First-principles data

At the PBEsol ΔSCF on r2SCAN+rVV10 geometries level, a C atom (in C9H22O4V; bonded to H, O and 2 C; one of 3 alike) of the adsorbed product of the step O-H* + VO(OiPr)3 → O-V(OH)(OiPr)3* on α-cristobalite SiO2(101) with 4.9 single silanols per nm² (coverage 0.61 per nm²) (remark: its lab check passed, but had no case like this; the product may have lower forms) shows an E_B(C 1s) (adsorbate-free surface E_vac = 0, calibrated to one experimental line) of 291.96 eV. At the r2SCAN level, a Ga atom (bonded to 4 O; 3.59 Å from the defect) (the higher in shift of 2 such) at an O vacancy holding two H (charge 0; as two H on metals; the missing O was bonded to 1 In, 1 Ga and 2 Zn; nearest metals In at 2.1 Å, Zn at 2.1 Å, Zn at 2.1 Å, Ga at 2.5 Å and Zn at 3.4 Å) in amorphous 1:1:2 indium-gallium-zinc oxide (remark: not checked against measurements; a learned potential made the glass; with the core hole its sign may differ) shows a ΔE_B(Ga 1s, initial state) with respect to the pristine-film Ga average of 0.20 eV and a defect-induced initial-state shift in the Ga 1s binding energy of the same atom of 0.01 eV. According to PBEsol, a rutile cell of 16 TiO2 formula units with substitution of 1 La for Ti and 1 Cl for O (lowest arrangement found, stress-free, space group Cm, the ideal rutile cell's axes a ≤ b) (remark: the same calculation in PBEsol on the r2SCAN+rVV10 structure missed its lab check; the rutile cell can't hold a distortion that may lower it; its symmetry isn't settled) has an ion-clamped dielectric constant in the a direction of 6.14, an ion-clamped dielectric constant along b of 6.14 and a high-frequency relative permittivity parallel to the c axis of 7.51. At the rev-vdW-DF2 level, SiH2Br* → SiHBr* + H* on the Si-terminated Mo5Si3(110) surface (remark: this method missed its lab check) shows an activation energy from the adsorbed reactant of 0.76 eV. According to G0W0@ωB97X-D3(BJ)//ωB97X-D3(BJ), gaseous CoCp(CO)(NCMe) (name: (acetonitrile)(carbonyl)(cyclopentadienyl)cobalt) (remark: not checked against measurements; a ground state's spin is unsure) has a binding energy of occupied level 7, counted from the highest, with levels of like energy grouped of 12.6 eV, a binding energy of occupied level 8, counted from the highest, with levels of like energy grouped of 13.2 eV, a binding energy of occupied level 9, counted from the highest, with levels of like energy grouped of 13.2 eV, a binding energy of occupied level 10, counted from the highest, with levels of like energy grouped of 13.5 eV, a binding energy of occupied level 11, counted from the highest, with levels of like energy grouped of 14.2 eV and a binding energy of occupied level 12, counted from the highest, with levels of like energy grouped of 14.4 eV. According to r2SCAN, vanadium on the Ti site in rutile TiO2 (space group P42/mnm, no. 136) (charge +1) has an average Bader charge of 2 O atoms 3.5 Å from the defect center of -1.16 e, an average Bader charge of 4 Ti atoms 3.5 Å from the defect center of 2.33 e, a Bader charge on a single O atom at 4.1 Å from the defect centre of -1.17 e and an average Bader charge of 2 O atoms 5.3 Å from the defect center of -1.15 e. At the r2SCAN with HSE06 band edges level, the Pd interstitial in ordered Sc0.125Al0.875N (space group Cm, no. 8) (an ordered alloy) (remark: a lower state may be missing; less sure for a partly filled d or f shell; an unsure finite-size correction; the host's gap may be too narrow) shows a (2+/1+) charge transition level above the VBM of 1.30 eV and a (2+/1+) charge transition level below the CBM of 4.05 eV. At the HSE06 level, Ge on La's site next to N on O's site in hexagonal La2O3 (space group P-3m1) (charge +1, spin 1/2, on the O site with 4 La at a mean 2.39 Å, about C1 symmetry, nucleus: La with 6 O at 2.36 to 2.69 Å and 1 N at 2.73 Å, 2.73 Å from the atom with the most spin) (remark: this charge is never the stable one; the isotropic part lacks core polarization) shows a smallest-magnitude principal value of the HFC tensor A(¹³⁹La) of 24.4 MHz, a ¹³⁹La A-tensor principal component (intermediate in magnitude) of 25.1 MHz and a largest-magnitude principal value of the HFC tensor A(¹³⁹La) of 71.0 MHz. According to r2SCAN+rVV10//rev-vdW-DF2, SiH2I2 on MnP-type RhSi(011) (axes b < a < c), Si termination, precovered with 8.2 I per nm² (1.58 nm² cell) (remark: the same calculation in rev-vdW-DF2 missed its lab check on clean surfaces; an adsorbed state may be short-lived; it may split as it lands; it binds differently on the clean surface) has an E_ads − E_ads(clean surface), positive if weaker of 0.25 eV. At the HSE06 on r2SCAN geometries level, a Ga atom (bonded to 4 O at 1.83 to 1.88 Å) in amorphous 2:1:2 indium-gallium-zinc oxide (defect-free, quenched sample 7) (remark: such values missed their lab check; a learned potential made the glass) shows a ⁷¹Ga quadrupolar coupling constant C_Q of 17.2 MHz. At the optB86b-vdW level, monolayer InTe isostructural with GaSe, on a monolayer of polar Ga2Se3 isostructural with α-In2Se3 (√3×√3 on 2×2 cells, rotated by 30°, the polar layer strained to fit, the polar layer's dipole away from GaSe-type InTe, which lies on its sixfold side) (remark: not checked against measurements) shows a calculated bandgap of 0.65 eV. According to harmonic transition-state theory on optB88-vdW//rev-vdW-DF2, CH3CH(CH3)OH* → CH3C(CH3)OH* + H* on Mo(110) precovered with 8.0 Cl/nm² (1.12 nm² cell) (remark: the same calculation in rev-vdW-DF2 missed its lab check on clean surfaces' barriers; the layer rearranges into a higher form than its reference, and a lower one may exist; the barrier may be too low, as DFT didn't follow the whole path; may be too fast, as any rise to the separated fragments isn't counted) has a log₁₀ of the forward rate constant k_f (s⁻¹) at 200 °C of -1.2, a log₁₀ of the forward rate constant k_f (s⁻¹) at 300 °C of 1.4, a log₁₀ of the forward rate constant k_f (s⁻¹) at 400 °C of 3.2 and a log10 of the reactive sticking coefficient at 300 °C, neglecting site blocking by the layer of -11.5. According to HSE06 on r2SCAN geometries, an H atom (neighbours Zn at 1.68 Å (which has 4 O), Zn at 1.78 Å (4 O); nearest O at 2.67 and 2.86 Å) at interstitial H (charge -1; as H on metal; nearest metals Zn at 1.7 Å, Zn at 1.8 Å, Zn at 2.8 Å, Zn at 3.3 Å and Zn at 3.4 Å) in gallium zinc oxide (amorphous, 1 Ga per 5 Zn) (remark: such values missed their lab check, which had only other elements; a learned potential made the glass; usually not the lowest form at this charge; the sign means little, as η is near 1) has a ²H quadrupolar coupling constant (C_Q) of -0.038 MHz and an electric-field-gradient (EFG) asymmetry η of 0.93. At the r2SCAN+rVV10//rev-vdW-DF2 level, Al(CH3CH(CH2)CH3) adsorbed on Al-terminated NiAl(100) (remark: the same calculation in rev-vdW-DF2 missed its lab check) shows a formation energy referenced to solid Al and gas-phase CH4 and H2 of 1.57 eV. According to r2SCAN+rVV10, the reaction P=O + H2 → P(H)-OH of one molecule with one P=O bond in borophosphosilicate glass with a 3:2:14 molar ratio of boron to phosphorus to silicon (model composition Si28B6P4O75) (at one 1.45 Å bond picked as typical, with the attacked P bonded to O at 1.45, O at 1.57, O at 1.57 and O at 1.58 Å, and the double bond's O to 1 P, at the transition state) (remark: the glass is a bond-switching model) has an imaginary wavenumber ν̃‡ with the spectator glass atoms fixed of 1470 cm^-1, an attacked P···double-bond O distance of 1.55 Å, an internuclear distance r between the target phosphorus and the molecule's hydrogen atom that attacks it of 1.86 Å, a distance between the attacking H of the molecule and the transferred H of 1.11 Å and a d(O–H) between the double bond's O and the transferred H of 1.18 Å. According to HSE06, a pair made of Sc on the Ga site and a N self-interstitial in Ga1 N1 (charge +1, spin 1, about Cs symmetry, nucleus: Ga with 4 N at 1.90 to 1.93 Å, 1.93 Å from the atom with the most spin) (remark: the isotropic part lacks core polarization) has a ⁶⁹Ga principal hyperfine coupling constant (smallest in magnitude) of 25.4 MHz, a ⁶⁹Ga principal hyperfine coupling constant (second largest in magnitude) of 26.0 MHz and a ⁶⁹Ga principal hyperfine coupling constant (largest in magnitude) of 66.8 MHz. According to r2SCAN + transition-state theory, oxygen vacancy (V_O) in amorphous InGaZnO4 quenched at 270 K/ps (168-atom sample no. 6) (remark: a learned potential made the glass; not checked against measurements) has a log10 of the frequency factor D_0 for diffusion in cm²/s, charge +2, 100–400 °C of -0.6. According to PBEsol ΔSCF on r2SCAN+rVV10 geometries, a Si atom (in Cl3Si; bonded to 3 Cl, and to Ti of the surface) of the adsorbed product of the step SiCl3* → SiCl2* + Cl* (earlier: Si2Cl6 dissociates at its bond to SiCl3; SiCl3 = trichlorosilyl) on clean (100) surface of TiN (coverage 0.86 per nm²) (remark: its lab check passed, but had no case like this; the program warned about the relaxation's electronic state; the product may have lower forms) has a Si 2p3/2 core-level binding energy (CLBE, Fermi-level reference, aligned to one measured peak) of 101.80 eV. At the HSE06 level, a near-interface Si dangling bond with three N back-bonds at Si3N4/GaN(1-100) (5.0 Å into the amorphous Si3N4 from interface 2) (remark: one site in one model) shows a net spin magnetic moment in charge state +1 of 0.00 μB, a shortest bond distance from the Si atom, to a neighbouring N, charge state +1 of 1.701 Å and a q_IAO(Si), charge state +1 of 1.48 e. According to r2SCAN ΔSCF on r2SCAN+rVV10 geometries, a Cl atom (bonded to 3 Pt of the surface; one of 2 alike) of the adsorbed product of the step TiCl3* → TiCl2* + Cl* (earlier: TiCl4 dissociates at its bond to Cl) on uncovered (111) face of platinum (coverage 0.94 per nm²) (remark: its lab check passed, but had no case like this; the program warned about the relaxation's electronic state; the product may have lower forms) has a Cl 2p3/2 core-level binding energy (CLBE, Fermi-level reference, aligned to one measured peak) of 198.31 eV. At the PBEsol on r2SCAN+rVV10 geometries level, the V(001)/P4mm-KNbO3(001)/V(001) junction in short circuit (16 cation planes thick, ending in NbO2 below and KO above, bcc V strained to fit the film, abrupt single-domain model, polarized away from the top interface) (remark: not checked against measurements; the electrode is strained by up to 5.8%; sensitive to the k-mesh; carriers spilled into the film in r2SCAN+rVV10, so barriers and fields reflect a pinned band edge, not the interface) shows an out-of-plane electric field E_film (negative if opposed to the polarization P) of 0.5 MV/cm. At the r2SCAN molecular dynamics level, the recoil ejection of HfF2 from the surface of fluorinated monoclinic HfO2(001), with 7.6 bridging F per nm² (kick along the outward normal to the group HfF2 as a whole with ligands that it shared with its neighbours, which has 4 Hf-O and 2 F-Hf bonds to the surface and whose Hf lies 1.13 Å below the highest atom, 1.06 nm² cell at 0 K, one trajectory after a recoil of 15.49 eV, the departing fragment being the kicked atoms with any ligands that hung on them, less any that have broken away) (remark: may be off, as the trajectory didn't conserve energy well) shows a peak retarding force on the leaving fragment of 6.56 eV/Å and a rise of the departing fragment at the peak restoring force of 0.46 Å. According to r2SCAN with half a core hole, an O atom (neighbours Zn at 1.95 Å (which has 4 O), Zn at 2.01 Å (4 O), Zn at 2.01 Å (4 O), In at 2.19 Å (5 O)) in amorphous In-Zn oxide (In:Zn = 1:5) (defect-free, quenched sample 2, 1 eV broadening, energy scale calibrated to ZnO's measured peak) (remark: not checked against measurements; a learned potential made the glass) has an O K-edge XANES peak height (absolute cross section, peak 1 of 4) of 0.94 Mb, an O K-edge absorption cross section at the 2nd of 4 peaks of 1.14 Mb, an O K-edge absorption cross section at the 3rd of 4 peaks of 0.64 Mb and an O K-edge XAS peak cross-section (peak 4 of 4) of 0.51 Mb. At the transition-state theory on r2SCAN+rVV10 with PBEsol's prefactor level, an isolated Al adatom on strained Rh(111) (in-plane ε_xx = ε_yy = −1.5%) (remark: not checked against measurements; the slab's magnetism may be an artefact) shows a per-path rate constant for hopping in the lowest-barrier direction at 25 °C of 2.1e+09 s⁻¹, a per-path rate constant for hopping in the lowest-barrier direction at 100 °C of 9.6e+09 s⁻¹, a per-path rate constant for hopping in the lowest-barrier direction at 250 °C of 5.4e+10 s⁻¹ and a per-path rate constant for hopping in the lowest-barrier direction at 400 °C of 1.4e+11 s⁻¹.